crystal, functional, remark, density [g/cm³]
melt-quenched amorphous tin zinc indium oxide (Sn0.58Zn0.23In0.19O1.675), r²SCAN+rVV10, a learned potential made the glass, 6.44